- (100)-oriented Cu4YAs2 surface (No. 136), 3.7 Å thick layer: r²SCAN work function 4.2 eV
- (100)-oriented Ir2Zr2La surface (No. 139), 4.5 Å thick layer: r²SCAN work function 3.3 eV
- ZrNbSb (Pnma), (100) surface, 7.3 Å film: HSEsol work function 2.8 eV
- (11-20)-oriented PdIr2Fe surface (No. 160), 5.4 Å thick layer: HISS (remark: doubtful) work function 4.8 eV